Computed values

Mn4Ga4Al3In in Imm2, No. 44; MACE-MPA-0 (machine-learned potential); transverse speed of sound in a polycrystal 3.043 km/s; elastic Debye temperature 389.8 K
Fe5MnCoNi5 in Cm, No. 8; PET-OMat-S (machine-learned potential); transverse speed of sound in a polycrystal 2.992 km/s; elastic Debye temperature 440.8 K
La2Y2BiSb in Imma, No. 74; r²SCAN; transverse speed of sound in a polycrystal 2.229 km/s; elastic Debye temperature 231.9 K
Mn8FeCoPt6 in Fmmm, No. 69; PET-OMat-S (machine-learned potential) (remark: not the ground state); transverse speed of sound in a polycrystal 2.074 km/s; elastic Debye temperature 283.3 K
TaNbW2Co12 in Fmm2, No. 42; MACE-MPA-0 (machine-learned potential); transverse speed of sound in a polycrystal 2.891 km/s; elastic Debye temperature 421.2 K
Ti2Nb4Mo8AlAg in C2/m; PBEsol; transverse speed of sound in a polycrystal 2.675 km/s; elastic Debye temperature 356.9 K
BaSr2Cu3As3 in R32; HSE06; transverse speed of sound in a polycrystal 2.626 km/s; elastic Debye temperature 301.5 K
Ba3Ni2RuIr3As6 in F222, No. 22; PET-OMat-S (machine-learned potential); transverse speed of sound in a polycrystal 1.845 km/s; elastic Debye temperature 221.2 K